With HSEsol, we obtain for a (100) slab of Pt$_4$Ni$_5$ (approximately 8 Å thick, {110} in cubic notation, with cobalt replacing the outermost nickel) (remark: doubtful: the cells may be in different spin or electronic states, so their differences needn't come from the stated change) a work function of 4.65 eV.
Calculations on the (11-20) surface plane of MgB [R-3m] (6.2-Å-thick slab) with HISS yield a work function of 4.14 eV.